Q: What does MACE-MPA-0 (machine-learned potential) give for Hf3Ta2CrN6 in P3m1?
A: The lowest Γ-point phonon frequency excluding acoustic modes (imaginary reported as negative) is 44.24 cm^-1.

Task: estimate the DFT-PBEsol result for PtCoSn in C2/m (same cell size and shape as PtCoGa).
Answer: density of electronic states g(E) within roughly 0.2 eV on either side of the Fermi level 0.755 states/eV per atom, DOS spin polarization near EF -41.83 % and largest atomic spin magnetic moment 0.675 Bohr magnetons

Task: estimate the MS-PBEl result for Sn3S2Te4 in P3m1 (remark: doubtful: it includes the strain energy of another functional's geometry).
Answer: E_form -0.09 eV per atom

Task: estimate the DFT-PBEsol result for FeCo4In5 in P4/mmm (uniaxial [110] strain of -0.8%).
Answer: total magnetic moment per atom 0.31 Bohr magnetons per atom

Task: estimate the r²SCAN+D3(BJ) result for Zr2VS4Se2 in P3m1 (pressure: 6 GPa).
Answer: atomic volume 19.9 Å³/atom

Q: What does hybrid DFT (HSE06) give for Ag7Zn3 in C2/m (biaxially strained by -3% in the (001) plane)?
A: The density of electronic states g(E) within roughly 0.2 eV on either side of the Fermi level is 0.230 states/eV per atom, the strain energy is 9.889 meV per atom and the direction-averaged in-plane stress σip (positive for tension) is -2.884 GPa.

Q: What does HSE06+D3(BJ) give for Sn2Ta2SSe7 in P3m1 (biaxially strained by +0.8% in the (0001) plane)?
A: The computed VBM–CBM gap is 0.00 eV.

Task: estimate the hybrid DFT (HSE06) result for Sr3CdO4 in Pm-3m.
Answer: theoretical density 5.673 g/cc, nearest-neighbor distance averaged over all atoms 2.524 Å, a-axis lattice constant 5.047 Å and average Cd-site bond length (6 nearest neighbors) 2.524 Å

Task: estimate the hybrid DFT (HSE06) result for Cu2HgGeSe3Te in Cm (uniaxial [010] strain of +3.6%) (remark: doubtful).
Answer: computed VBM–CBM gap 0.28 eV

Task: estimate the GAM result for Fe4C2AsSe in P-6m2 (remark: doubtful: it relaxed to a cell whose proportions differ from the given one's by over 8%).
Answer: atomic volume 11.5 Å³/atom

Q: What does DFT (r2SCAN) give for Li4HfS4 in I-42m?
A: The Debye temperature (elastic) is 270.9 K.

Q: What does r²SCAN+D3(BJ) give for GeH3Cl in Cmc21 (pressure: 1 GPa)?
A: The atomic volume is 14.5 Å³/atom.